Relaxed structures from a DFT study of these cases:
- a 2-atom Pd cluster on TiN(111), with a full layer of O in the places of the next N
- a single Pd adatom on TiN(111), with a full layer of O in the places of the next N
- a 3-atom Pd cluster on TiN(111), with a full layer of O in the places of the next N
- a 4-atom Pd cluster on TiN(111), with a full layer of O in the places of the next N
- a 5-atom Pd cluster on TiN(111), with a full layer of O in the places of the next N
- a 6-atom Pd cluster on TiN(111), with a full layer of O in the places of the next N

They can include metastable forms and reference structures, such as a clean host or a free molecule. Learned potentials proposed many of the starting structures, and made any amorphous part.

A slab (N36O24Pd5Ti48, net moment 3 μB), relaxed in r2SCAN+rVV10 with the first 48 atoms held:
113
Lattice="10.3475 0 0 -5.1737 8.9612 0 0 0 27.7" pbc="T T F"
O 1.725 0 2
O 6.898 0 2
O -0.862 1.494 2
O 4.311 1.494 2
O 1.725 2.987 2
O 6.898 2.987 2
O -0.862 4.481 2
O 4.311 4.481 2
O -3.449 5.974 2
O 1.725 5.974 2
O -0.862 7.468 2
O 4.311 7.468 2
Ti 3.449 0 2.95
Ti 8.623 0 2.95
Ti 0.862 1.494 2.95
Ti 6.036 1.494 2.95
Ti -1.725 2.987 2.95
Ti 3.449 2.987 2.95
Ti 0.862 4.481 2.95
Ti 6.036 4.481 2.95
Ti -1.725 5.974 2.95
Ti 3.449 5.974 2.95
Ti -4.312 7.468 2.95
Ti 0.862 7.468 2.95
N 0 0 4.17
N 5.174 0 4.17
N 2.587 1.494 4.17
N 7.761 1.494 4.17
N 0 2.987 4.17
N 5.174 2.987 4.17
N -2.587 4.481 4.17
N 2.587 4.481 4.17
N 0 5.974 4.17
N 5.174 5.974 4.17
N -2.587 7.468 4.17
N 2.587 7.468 4.17
Ti 1.725 0 5.389
Ti 6.898 0 5.389
Ti -0.862 1.494 5.389
Ti 4.311 1.494 5.389
Ti 1.725 2.987 5.389
Ti 6.898 2.987 5.389
Ti -0.862 4.481 5.389
Ti 4.311 4.481 5.389
Ti -3.449 5.974 5.389
Ti 1.725 5.974 5.389
Ti -0.862 7.468 5.389
Ti 4.311 7.468 5.389
N 3.45 -0.001 6.608
N 8.626 0.003 6.609
N 0.865 1.495 6.609
N 6.036 1.493 6.608
N -1.725 2.989 6.61
N 3.45 2.987 6.611
N 0.86 4.482 6.61
N 6.033 4.479 6.609
N -1.728 5.973 6.61
N 3.449 5.977 6.61
N -4.312 7.468 6.61
N 0.862 7.469 6.61
Ti 0.004 0.005 7.827
Ti 5.17 0.006 7.827
Ti 2.593 1.49 7.825
Ti 7.756 1.494 7.82
Ti -0.001 2.986 7.822
Ti 5.174 2.98 7.825
Ti 2.586 4.481 7.814
Ti 7.754 4.48 7.827
Ti -0.006 5.979 7.82
Ti 5.175 5.974 7.822
Ti -2.585 7.472 7.82
Ti 2.586 7.475 7.82
N 1.716 0 9.059
N 4.309 1.498 9.055
N 9.484 1.494 9.059
N 1.716 2.993 9.057
N 6.903 2.994 9.059
N -0.856 4.48 9.06
N 4.311 4.491 9.057
N -3.449 5.976 9.059
N 1.729 5.967 9.06
N -0.862 7.458 9.055
N 4.309 7.463 9.06
N 1.733 8.956 9.055
Ti 6.039 1.495 10.225
Ti -1.727 8.959 10.225
Ti 0.851 1.489 10.293
Ti -1.716 2.994 10.281
Ti 3.445 2.995 10.252
Ti 0.861 4.482 10.321
Ti 6.046 4.488 10.293
Ti -1.726 5.96 10.288
Ti 3.449 5.976 10.321
Ti 0.868 7.458 10.276
Ti 6.026 7.464 10.281
Ti 3.462 8.955 10.288
O 0.002 0.004 11.246
O 0.006 2.991 11.245
O 2.584 4.486 11.243
O 7.756 4.481 11.246
O 0.002 5.974 11.239
O 5.167 5.971 11.245
O 2.586 7.466 11.239
O 2.572 1.505 11.279
O 7.776 1.492 11.295
O 5.171 3.006 11.279
O -2.593 7.453 11.295
O 0.01 8.944 11.253
Pd 7.348 1.435 13.342
Pd -2.324 7.8 13.341
Pd 5.167 0.018 13.367
Pd 2.827 1.45 13.365
Pd 5.097 2.76 13.366

A slab (N36O24Pd5Ti48, net moment 3.1 μB), relaxed in r2SCAN+rVV10 with the first 48 atoms held:
113
Lattice="10.3475 0 0 -5.1737 8.9612 0 0 0 27.7" pbc="T T F"
O 1.725 0 2
O 6.898 0 2
O -0.862 1.494 2
O 4.311 1.494 2
O 1.725 2.987 2
O 6.898 2.987 2
O -0.862 4.481 2
O 4.311 4.481 2
O -3.449 5.974 2
O 1.725 5.974 2
O -0.862 7.468 2
O 4.311 7.468 2
Ti 3.449 0 2.95
Ti 8.623 0 2.95
Ti 0.862 1.494 2.95
Ti 6.036 1.494 2.95
Ti -1.725 2.987 2.95
Ti 3.449 2.987 2.95
Ti 0.862 4.481 2.95
Ti 6.036 4.481 2.95
Ti -1.725 5.974 2.95
Ti 3.449 5.974 2.95
Ti -4.312 7.468 2.95
Ti 0.862 7.468 2.95
N 0 0 4.17
N 5.174 0 4.17
N 2.587 1.494 4.17
N 7.761 1.494 4.17
N 0 2.987 4.17
N 5.174 2.987 4.17
N -2.587 4.481 4.17
N 2.587 4.481 4.17
N 0 5.974 4.17
N 5.174 5.974 4.17
N -2.587 7.468 4.17
N 2.587 7.468 4.17
Ti 1.725 0 5.389
Ti 6.898 0 5.389
Ti -0.862 1.494 5.389
Ti 4.311 1.494 5.389
Ti 1.725 2.987 5.389
Ti 6.898 2.987 5.389
Ti -0.862 4.481 5.389
Ti 4.311 4.481 5.389
Ti -3.449 5.974 5.389
Ti 1.725 5.974 5.389
Ti -0.862 7.468 5.389
Ti 4.311 7.468 5.389
N 3.447 0.002 6.608
N 8.62 0.001 6.609
N 0.864 1.496 6.61
N 6.037 1.494 6.609
N -1.721 2.987 6.609
N 3.454 2.987 6.61
N 0.864 4.478 6.61
N 6.037 4.48 6.609
N -1.727 5.973 6.609
N 3.447 5.972 6.608
N 0.859 7.466 6.608
N 6.033 7.47 6.608
Ti -0.001 0.007 7.816
Ti 2.589 1.498 7.827
Ti 7.761 1.501 7.827
Ti 0.001 2.987 7.83
Ti 5.182 2.987 7.831
Ti 2.589 4.476 7.827
Ti 7.76 4.473 7.827
Ti -0.001 5.968 7.816
Ti 5.169 5.976 7.815
Ti -2.591 7.471 7.81
Ti 2.583 7.465 7.81
Ti -0.005 8.959 7.814
N -3.453 5.986 9.049
N 1.721 8.95 9.049
N -0.856 1.492 9.058
N 4.303 1.492 9.061
N 1.724 2.987 9.066
N 6.898 2.987 9.059
N -0.856 4.482 9.058
N 4.304 4.483 9.061
N 1.727 5.977 9.062
N -0.859 7.477 9.055
N 4.315 7.459 9.055
N -3.447 8.959 9.062
Ti 6.024 1.493 10.247
Ti 8.621 2.987 10.242
Ti 6.024 4.482 10.247
Ti 3.452 0.009 10.312
Ti 0.865 1.493 10.289
Ti 3.433 2.987 10.293
Ti 0.865 4.481 10.289
Ti -1.706 5.991 10.258
Ti 3.452 5.965 10.312
Ti -4.305 7.465 10.313
Ti 0.868 7.47 10.313
Ti 3.468 8.945 10.258
O 7.758 1.438 11.239
O 2.591 1.489 11.249
O -2.589 4.537 11.239
O 2.591 4.485 11.249
O -0.005 5.98 11.24
O 5.176 5.983 11.244
O -2.591 7.468 11.239
O 2.583 7.467 11.239
O 0.002 8.953 11.244
O 5.168 8.956 11.24
O 0.018 2.987 11.316
O 5.169 2.987 11.303
Pd 7.725 1.295 13.371
Pd -0.77 2.987 13.386
Pd 5.867 2.987 13.394
Pd -2.622 4.679 13.372
Pd 7.721 2.987 15.339

A slab (N36O24Pd5Ti48, net moment 2.8 μB), relaxed in r2SCAN+rVV10 with the first 48 atoms held:
113
Lattice="10.3475 0 0 -5.1737 8.9612 0 0 0 27.7" pbc="T T F"
O 1.725 0 2
O 6.898 0 2
O -0.862 1.494 2
O 4.311 1.494 2
O 1.725 2.987 2
O 6.898 2.987 2
O -0.862 4.481 2
O 4.311 4.481 2
O -3.449 5.974 2
O 1.725 5.974 2
O -0.862 7.468 2
O 4.311 7.468 2
Ti 3.449 0 2.95
Ti 8.623 0 2.95
Ti 0.862 1.494 2.95
Ti 6.036 1.494 2.95
Ti -1.725 2.987 2.95
Ti 3.449 2.987 2.95
Ti 0.862 4.481 2.95
Ti 6.036 4.481 2.95
Ti -1.725 5.974 2.95
Ti 3.449 5.974 2.95
Ti -4.312 7.468 2.95
Ti 0.862 7.468 2.95
N 0 0 4.17
N 5.174 0 4.17
N 2.587 1.494 4.17
N 7.761 1.494 4.17
N 0 2.987 4.17
N 5.174 2.987 4.17
N -2.587 4.481 4.17
N 2.587 4.481 4.17
N 0 5.974 4.17
N 5.174 5.974 4.17
N -2.587 7.468 4.17
N 2.587 7.468 4.17
Ti 1.725 0 5.389
Ti 6.898 0 5.389
Ti -0.862 1.494 5.389
Ti 4.311 1.494 5.389
Ti 1.725 2.987 5.389
Ti 6.898 2.987 5.389
Ti -0.862 4.481 5.389
Ti 4.311 4.481 5.389
Ti -3.449 5.974 5.389
Ti 1.725 5.974 5.389
Ti -0.862 7.468 5.389
Ti 4.311 7.468 5.389
N 3.45 0.004 6.609
N 8.622 0.002 6.609
N 0.86 1.497 6.611
N 6.042 1.494 6.608
N -1.722 2.985 6.609
N 3.448 2.989 6.609
N 0.863 4.477 6.609
N 6.038 4.48 6.608
N -1.724 5.973 6.607
N 3.446 5.969 6.608
N 0.862 7.466 6.607
N 6.032 7.469 6.609
Ti -0.002 0.007 7.82
Ti 5.18 0 7.811
Ti 2.582 1.498 7.82
Ti 7.767 1.495 7.834
Ti -0.002 2.991 7.846
Ti 5.172 2.983 7.812
Ti 2.583 4.476 7.834
Ti 7.762 4.476 7.815
Ti 0.003 5.971 7.815
Ti 5.171 5.968 7.811
Ti -2.588 7.469 7.813
Ti 2.591 7.467 7.812
N 6.89 5.966 9.041
N -0.851 7.47 9.04
N 1.719 0.009 9.054
N 6.903 0.005 9.056
N 4.314 1.497 9.057
N 9.485 1.493 9.072
N 1.726 2.987 9.073
N 6.9 2.987 9.062
N -0.86 4.476 9.067
N 4.305 4.479 9.056
N 1.724 5.972 9.062
N 4.308 7.467 9.058
Ti -1.71 5.949 10.239
Ti 3.463 0.011 10.27
Ti 8.614 0.009 10.296
Ti 0.857 1.503 10.279
Ti 6.039 1.506 10.305
Ti -1.715 2.977 10.31
Ti 3.446 3 10.297
Ti 0.866 4.468 10.31
Ti 6.023 4.471 10.267
Ti 3.437 5.978 10.305
Ti 0.878 7.474 10.267
Ti 6.02 7.462 10.273
O -2.582 7.462 11.097
O 5.191 0.012 11.238
O 7.754 1.494 11.248
O 5.176 2.983 11.243
O 2.59 4.487 11.248
O 5.154 5.965 11.239
O 2.589 7.463 11.242
O 2.608 1.492 11.304
O -0.004 2.995 11.257
O 7.734 4.49 11.293
O 0.005 6.003 11.293
O 5.163 8.944 11.303
Pd 3.045 0.226 13.123
Pd -4.312 7.919 13.116
Pd -2.971 5.627 13.224
Pd -0.798 6.889 13.223
Pd -2.581 7.458 15.017

A slab (N36O24Pd5Ti48, net moment 2.5 μB), relaxed in RPBE with the first 48 atoms held:
113
Lattice="10.3475 0 0 -5.1737 8.9612 0 0 0 27.7" pbc="T T F"
O 1.725 0 2
O 6.898 0 2
O -0.862 1.494 2
O 4.311 1.494 2
O 1.725 2.987 2
O 6.898 2.987 2
O -0.862 4.481 2
O 4.311 4.481 2
O -3.449 5.974 2
O 1.725 5.974 2
O -0.862 7.468 2
O 4.311 7.468 2
Ti 3.449 0 2.95
Ti 8.623 0 2.95
Ti 0.862 1.494 2.95
Ti 6.036 1.494 2.95
Ti -1.725 2.987 2.95
Ti 3.449 2.987 2.95
Ti 0.862 4.481 2.95
Ti 6.036 4.481 2.95
Ti -1.725 5.974 2.95
Ti 3.449 5.974 2.95
Ti -4.312 7.468 2.95
Ti 0.862 7.468 2.95
N 0 0 4.17
N 5.174 0 4.17
N 2.587 1.494 4.17
N 7.761 1.494 4.17
N 0 2.987 4.17
N 5.174 2.987 4.17
N -2.587 4.481 4.17
N 2.587 4.481 4.17
N 0 5.974 4.17
N 5.174 5.974 4.17
N -2.587 7.468 4.17
N 2.587 7.468 4.17
Ti 1.725 0 5.389
Ti 6.898 0 5.389
Ti -0.862 1.494 5.389
Ti 4.311 1.494 5.389
Ti 1.725 2.987 5.389
Ti 6.898 2.987 5.389
Ti -0.862 4.481 5.389
Ti 4.311 4.481 5.389
Ti -3.449 5.974 5.389
Ti 1.725 5.974 5.389
Ti -0.862 7.468 5.389
Ti 4.311 7.468 5.389
N 3.45 0 6.64
N 8.625 0.003 6.641
N 0.865 1.494 6.641
N 6.035 1.493 6.64
N -1.725 2.988 6.642
N 3.45 2.985 6.642
N 0.861 4.481 6.642
N 6.034 4.479 6.641
N -1.728 5.974 6.641
N 3.449 5.976 6.642
N -4.312 7.469 6.642
N 0.861 7.47 6.642
Ti 0.002 0.004 7.88
Ti 5.17 0.007 7.882
Ti 2.592 1.489 7.88
Ti 7.753 1.494 7.872
Ti -0.002 2.984 7.874
Ti 5.175 2.981 7.88
Ti 2.588 4.478 7.866
Ti 7.756 4.481 7.88
Ti -0.004 5.978 7.872
Ti 5.178 5.974 7.874
Ti -2.583 7.474 7.872
Ti 2.586 7.474 7.872
N -0.862 1.494 9.131
N 4.31 1.497 9.131
N 1.718 2.993 9.129
N 6.902 2.991 9.133
N -0.859 4.48 9.13
N 4.31 4.489 9.129
N -3.45 5.974 9.131
N 1.727 5.97 9.129
N -0.863 7.46 9.13
N 4.31 7.464 9.131
N -3.454 8.96 9.133
N 1.732 8.958 9.13
Ti 6.037 1.493 10.331
Ti -1.724 8.96 10.331
Ti 8.634 0.002 10.381
Ti 0.864 1.491 10.386
Ti -1.721 2.989 10.373
Ti 3.448 2.989 10.352
Ti 0.859 4.482 10.407
Ti 6.038 4.478 10.386
Ti -1.731 5.965 10.381
Ti 3.45 5.978 10.407
Ti 0.863 7.467 10.37
Ti 6.033 7.466 10.373
O 0.001 0.004 11.364
O 2.573 1.505 11.42
O 7.774 1.491 11.438
O 0.005 2.992 11.364
O 5.171 3.005 11.42
O 2.581 4.491 11.359
O 7.757 4.481 11.364
O 0.003 5.971 11.356
O 5.167 5.973 11.363
O -2.591 7.455 11.438
O 2.588 7.464 11.356
O 0.012 8.941 11.393
Pd 5.157 0.03 13.639
Pd 7.386 1.445 13.599
Pd 2.789 1.468 13.63
Pd 5.096 2.799 13.631
Pd -2.357 7.769 13.599

A slab (N36O24Pd5Ti48), relaxed in PBEsol with the first 48 atoms held:
113
Lattice="10.3475 0 0 -5.1737 8.9612 0 0 0 27.7" pbc="T T F"
O 1.725 0 2
O 6.898 0 2
O -0.862 1.494 2
O 4.311 1.494 2
O 1.725 2.987 2
O 6.898 2.987 2
O -0.862 4.481 2
O 4.311 4.481 2
O -3.449 5.974 2
O 1.725 5.974 2
O -0.862 7.468 2
O 4.311 7.468 2
Ti 3.449 0 2.95
Ti 8.623 0 2.95
Ti 0.862 1.494 2.95
Ti 6.036 1.494 2.95
Ti -1.725 2.987 2.95
Ti 3.449 2.987 2.95
Ti 0.862 4.481 2.95
Ti 6.036 4.481 2.95
Ti -1.725 5.974 2.95
Ti 3.449 5.974 2.95
Ti -4.312 7.468 2.95
Ti 0.862 7.468 2.95
N 0 0 4.17
N 5.174 0 4.17
N 2.587 1.494 4.17
N 7.761 1.494 4.17
N 0 2.987 4.17
N 5.174 2.987 4.17
N -2.587 4.481 4.17
N 2.587 4.481 4.17
N 0 5.974 4.17
N 5.174 5.974 4.17
N -2.587 7.468 4.17
N 2.587 7.468 4.17
Ti 1.725 0 5.389
Ti 6.898 0 5.389
Ti -0.862 1.494 5.389
Ti 4.311 1.494 5.389
Ti 1.725 2.987 5.389
Ti 6.898 2.987 5.389
Ti -0.862 4.481 5.389
Ti 4.311 4.481 5.389
Ti -3.449 5.974 5.389
Ti 1.725 5.974 5.389
Ti -0.862 7.468 5.389
Ti 4.311 7.468 5.389
N 3.452 0.001 6.597
N 8.624 0.003 6.595
N 0.868 1.494 6.595
N 6.034 1.492 6.597
N 3.451 2.983 6.598
N 8.622 2.986 6.595
N 0.862 4.482 6.593
N 6.034 4.476 6.595
N -1.728 5.974 6.595
N 3.448 5.976 6.593
N -4.31 7.468 6.595
N 0.86 7.471 6.596
Ti 0.004 0.002 7.796
Ti 5.171 0.004 7.81
Ti 2.594 1.488 7.809
Ti 7.753 1.492 7.796
Ti 0.001 2.985 7.788
Ti 5.175 2.978 7.809
Ti 2.588 4.478 7.785
Ti 7.757 4.478 7.796
Ti -0.002 5.977 7.789
Ti 5.175 5.972 7.788
Ti -2.582 7.474 7.796
Ti 2.586 7.471 7.789
N -0.858 1.492 9.014
N 4.313 1.49 9.037
N 1.715 2.995 9.017
N 6.904 2.99 9.025
N -0.858 4.481 9.017
N 4.31 4.493 9.017
N 1.727 5.971 9.017
N 6.898 5.97 9.014
N -0.865 7.46 9.027
N 4.309 7.464 9.017
N -3.454 8.958 9.025
N 1.733 8.96 9.027
Ti 3.439 0 10.213
Ti 0.851 1.49 10.246
Ti 6.041 1.503 10.211
Ti -1.718 2.993 10.226
Ti 3.442 3 10.206
Ti 6.045 4.489 10.246
Ti -1.725 5.962 10.248
Ti 0.872 7.452 10.24
Ti 6.027 7.465 10.227
Ti 3.46 8.956 10.248
Ti 0.862 4.476 10.263
Ti 3.454 5.972 10.263
O 0 0.001 11.191
O 2.558 1.524 11.246
O 0.004 2.995 11.19
O 5.162 3.028 11.246
O -2.588 4.481 11.191
O 2.577 4.497 11.19
O 0.002 5.967 11.185
O 5.165 5.975 11.19
O 2.593 7.462 11.185
O 0.021 8.926 11.224
O 7.816 1.492 11.251
O -2.613 7.419 11.251
Pd 5.033 0.249 13.237
Pd 7.153 1.631 13.201
Pd -2.397 8.067 13.199
Pd 2.71 1.679 13.297
Pd 4.958 2.976 13.298

A slab (N36O24Pd5Ti48, net moment 2.8 μB), relaxed in RPBE with the first 48 atoms held:
113
Lattice="10.3475 0 0 -5.1737 8.9612 0 0 0 27.7" pbc="T T F"
O 1.725 0 2
O 6.898 0 2
O -0.862 1.494 2
O 4.311 1.494 2
O 1.725 2.987 2
O 6.898 2.987 2
O -0.862 4.481 2
O 4.311 4.481 2
O -3.449 5.974 2
O 1.725 5.974 2
O -0.862 7.468 2
O 4.311 7.468 2
Ti 3.449 0 2.95
Ti 8.623 0 2.95
Ti 0.862 1.494 2.95
Ti 6.036 1.494 2.95
Ti -1.725 2.987 2.95
Ti 3.449 2.987 2.95
Ti 0.862 4.481 2.95
Ti 6.036 4.481 2.95
Ti -1.725 5.974 2.95
Ti 3.449 5.974 2.95
Ti -4.312 7.468 2.95
Ti 0.862 7.468 2.95
N 0 0 4.17
N 5.174 0 4.17
N 2.587 1.494 4.17
N 7.761 1.494 4.17
N 0 2.987 4.17
N 5.174 2.987 4.17
N -2.587 4.481 4.17
N 2.587 4.481 4.17
N 0 5.974 4.17
N 5.174 5.974 4.17
N -2.587 7.468 4.17
N 2.587 7.468 4.17
Ti 1.725 0 5.389
Ti 6.898 0 5.389
Ti -0.862 1.494 5.389
Ti 4.311 1.494 5.389
Ti 1.725 2.987 5.389
Ti 6.898 2.987 5.389
Ti -0.862 4.481 5.389
Ti 4.311 4.481 5.389
Ti -3.449 5.974 5.389
Ti 1.725 5.974 5.389
Ti -0.862 7.468 5.389
Ti 4.311 7.468 5.389
N 3.448 0.002 6.64
N 8.62 0.002 6.641
N 0.864 1.497 6.642
N 6.037 1.495 6.641
N -1.722 2.987 6.641
N 3.454 2.987 6.642
N 0.864 4.478 6.642
N 6.037 4.479 6.641
N -1.727 5.972 6.641
N 3.447 5.972 6.64
N 0.859 7.467 6.64
N 6.033 7.469 6.64
Ti -0.001 0.006 7.869
Ti 5.172 0 7.869
Ti 2.588 1.499 7.878
Ti 7.76 1.501 7.881
Ti 0 2.987 7.885
Ti 5.181 2.987 7.885
Ti 2.588 4.475 7.878
Ti 7.76 4.473 7.881
Ti -0.001 5.969 7.869
Ti 5.172 5.974 7.869
Ti -2.59 7.47 7.863
Ti 2.584 7.466 7.863
N 1.726 -0.001 9.133
N -0.858 1.494 9.133
N 4.307 1.492 9.135
N 1.726 2.987 9.14
N 6.899 2.987 9.137
N -0.858 4.481 9.133
N 4.307 4.483 9.136
N -3.452 5.983 9.124
N 1.726 5.975 9.133
N -0.86 7.473 9.126
N 4.314 7.462 9.126
N 1.721 8.952 9.124
Ti 3.451 0.009 10.401
Ti 0.862 1.498 10.382
Ti 6.03 1.497 10.352
Ti 3.441 2.987 10.387
Ti 8.618 2.987 10.351
Ti 0.862 4.476 10.383
Ti 6.031 4.478 10.352
Ti -1.712 5.981 10.354
Ti 3.451 5.966 10.401
Ti -4.307 7.468 10.4
Ti 0.867 7.468 10.4
Ti 3.461 8.954 10.354
O 7.761 1.446 11.387
O 2.591 1.489 11.371
O 0.012 2.987 11.443
O 5.175 2.987 11.434
O -2.587 4.528 11.387
O 2.591 4.486 11.371
O -0.002 5.981 11.359
O 5.172 5.986 11.363
O -2.592 7.472 11.358
O 2.582 7.464 11.358
O -0.002 8.949 11.363
O 5.171 8.955 11.359
Pd 7.728 1.275 13.637
Pd -2.62 4.7 13.637
Pd -0.697 2.987 13.705
Pd 5.801 2.987 13.702
Pd 7.719 2.987 15.659

A slab (N36O24Pd5Ti48, net moment 1.6 μB), relaxed in PBEsol with the first 48 atoms held:
113
Lattice="10.3475 0 0 -5.1737 8.9612 0 0 0 27.7" pbc="T T F"
O 1.725 0 2
O 6.898 0 2
O -0.862 1.494 2
O 4.311 1.494 2
O 1.725 2.987 2
O 6.898 2.987 2
O -0.862 4.481 2
O 4.311 4.481 2
O -3.449 5.974 2
O 1.725 5.974 2
O -0.862 7.468 2
O 4.311 7.468 2
Ti 3.449 0 2.95
Ti 8.623 0 2.95
Ti 0.862 1.494 2.95
Ti 6.036 1.494 2.95
Ti -1.725 2.987 2.95
Ti 3.449 2.987 2.95
Ti 0.862 4.481 2.95
Ti 6.036 4.481 2.95
Ti -1.725 5.974 2.95
Ti 3.449 5.974 2.95
Ti -4.312 7.468 2.95
Ti 0.862 7.468 2.95
N 0 0 4.17
N 5.174 0 4.17
N 2.587 1.494 4.17
N 7.761 1.494 4.17
N 0 2.987 4.17
N 5.174 2.987 4.17
N -2.587 4.481 4.17
N 2.587 4.481 4.17
N 0 5.974 4.17
N 5.174 5.974 4.17
N -2.587 7.468 4.17
N 2.587 7.468 4.17
Ti 1.725 0 5.389
Ti 6.898 0 5.389
Ti -0.862 1.494 5.389
Ti 4.311 1.494 5.389
Ti 1.725 2.987 5.389
Ti 6.898 2.987 5.389
Ti -0.862 4.481 5.389
Ti 4.311 4.481 5.389
Ti -3.449 5.974 5.389
Ti 1.725 5.974 5.389
Ti -0.862 7.468 5.389
Ti 4.311 7.468 5.389
N 3.447 0.003 6.593
N 8.62 0.003 6.595
N 0.863 1.498 6.596
N 6.038 1.496 6.596
N -1.722 2.987 6.597
N 3.455 2.987 6.596
N 0.863 4.477 6.596
N 6.038 4.478 6.596
N -1.727 5.971 6.595
N 3.447 5.972 6.593
N 0.859 7.466 6.593
N 6.033 7.469 6.593
Ti -0.001 0.006 7.79
Ti 5.17 0 7.788
Ti 2.588 1.498 7.799
Ti 7.761 1.501 7.807
Ti -0.001 2.987 7.811
Ti 5.182 2.987 7.81
Ti 2.588 4.476 7.799
Ti 7.761 4.473 7.807
Ti -0.001 5.968 7.79
Ti 5.17 5.974 7.788
Ti -2.589 7.471 7.783
Ti 2.585 7.465 7.783
N -0.857 1.493 9.026
N 4.305 1.491 9.026
N 1.727 2.987 9.028
N 6.902 2.987 9.034
N -0.857 4.481 9.026
N 4.305 4.484 9.026
N -3.454 5.986 9.014
N 1.727 5.976 9.022
N -0.859 7.476 9.015
N 4.315 7.459 9.015
N 1.72 8.95 9.014
N -3.447 8.96 9.022
Ti 0.867 1.493 10.244
Ti 6.022 1.494 10.213
Ti -1.721 2.987 10.215
Ti 3.431 2.987 10.246
Ti 0.867 4.481 10.244
Ti 6.022 4.481 10.213
Ti -1.705 5.994 10.217
Ti 3.469 8.942 10.217
Ti 3.451 0.01 10.262
Ti 3.451 5.964 10.262
Ti -4.306 7.465 10.262
Ti 0.868 7.47 10.262
O 7.759 1.427 11.199
O 2.592 1.488 11.2
O -2.589 4.547 11.199
O 2.592 4.487 11.2
O 0 5.983 11.188
O 5.171 5.989 11.192
O -2.593 7.476 11.187
O 2.581 7.46 11.187
O -0.003 8.946 11.192
O 5.174 8.953 11.188
O 0.038 2.987 11.284
O 5.159 2.987 11.273
Pd 7.705 1.284 13.255
Pd -0.786 2.987 13.263
Pd 5.845 2.987 13.289
Pd -2.643 4.691 13.255
Pd 7.706 2.987 15.175

A slab (N36O24Pd6Ti48, net moment 3.1 μB), relaxed in r2SCAN+rVV10 with the first 48 atoms held:
114
Lattice="10.3475 0 0 -5.1737 8.9612 0 0 0 27.7" pbc="T T F"
O 1.725 0 2
O 6.898 0 2
O -0.862 1.494 2
O 4.311 1.494 2
O 1.725 2.987 2
O 6.898 2.987 2
O -0.862 4.481 2
O 4.311 4.481 2
O -3.449 5.974 2
O 1.725 5.974 2
O -0.862 7.468 2
O 4.311 7.468 2
Ti 3.449 0 2.95
Ti 8.623 0 2.95
Ti 0.862 1.494 2.95
Ti 6.036 1.494 2.95
Ti -1.725 2.987 2.95
Ti 3.449 2.987 2.95
Ti 0.862 4.481 2.95
Ti 6.036 4.481 2.95
Ti -1.725 5.974 2.95
Ti 3.449 5.974 2.95
Ti -4.312 7.468 2.95
Ti 0.862 7.468 2.95
N 0 0 4.17
N 5.174 0 4.17
N 2.587 1.494 4.17
N 7.761 1.494 4.17
N 0 2.987 4.17
N 5.174 2.987 4.17
N -2.587 4.481 4.17
N 2.587 4.481 4.17
N 0 5.974 4.17
N 5.174 5.974 4.17
N -2.587 7.468 4.17
N 2.587 7.468 4.17
Ti 1.725 0 5.389
Ti 6.898 0 5.389
Ti -0.862 1.494 5.389
Ti 4.311 1.494 5.389
Ti 1.725 2.987 5.389
Ti 6.898 2.987 5.389
Ti -0.862 4.481 5.389
Ti 4.311 4.481 5.389
Ti -3.449 5.974 5.389
Ti 1.725 5.974 5.389
Ti -0.862 7.468 5.389
Ti 4.311 7.468 5.389
N 3.45 0.001 6.608
N 8.624 -0.001 6.611
N 0.864 1.494 6.61
N 6.035 1.494 6.608
N -1.723 2.988 6.611
N 3.449 2.987 6.609
N 0.861 4.481 6.611
N 6.035 4.48 6.61
N -1.725 5.973 6.611
N 3.449 5.976 6.611
N 0.862 7.469 6.61
N 6.034 7.467 6.611
Ti 0.001 0.002 7.828
Ti 5.171 0.006 7.827
Ti 2.593 1.494 7.827
Ti 7.757 1.494 7.814
Ti 0.001 2.985 7.828
Ti 5.171 2.982 7.827
Ti 2.589 4.478 7.814
Ti 7.758 4.481 7.828
Ti 0.001 5.976 7.828
Ti 5.175 5.972 7.828
Ti -2.585 7.471 7.814
Ti 2.585 7.468 7.828
N 4.311 1.494 9.051
N 9.481 1.494 9.06
N 1.715 2.991 9.057
N 6.906 2.993 9.057
N -0.862 4.481 9.059
N 4.313 4.491 9.057
N -3.447 5.978 9.06
N 1.727 5.97 9.06
N -0.861 7.458 9.057
N 4.311 7.468 9.059
N -3.459 8.958 9.057
N 1.733 8.955 9.057
Ti 6.039 1.494 10.227
Ti 3.448 2.99 10.227
Ti -1.726 8.958 10.227
Ti 0.852 1.494 10.299
Ti -1.712 2.995 10.29
Ti 0.849 4.488 10.29
Ti 6.041 4.49 10.299
Ti -1.724 5.959 10.289
Ti 3.449 5.99 10.29
Ti 0.867 7.459 10.299
Ti 6.023 7.461 10.289
Ti 3.462 8.954 10.29
O 0.003 0.004 11.246
O 0.003 2.984 11.246
O 7.756 4.48 11.246
O 0.002 5.978 11.246
O 5.175 5.97 11.246
O 2.583 7.468 11.246
O 2.568 1.494 11.26
O 7.772 1.494 11.304
O 5.183 3.004 11.26
O 2.582 4.49 11.304
O -2.592 7.458 11.304
O 0.01 8.945 11.26
Pd 7.301 1.494 13.344
Pd 2.817 4.083 13.344
Pd -2.356 7.867 13.344
Pd 5.103 0.125 13.373
Pd 2.731 1.494 13.373
Pd 5.102 2.864 13.373
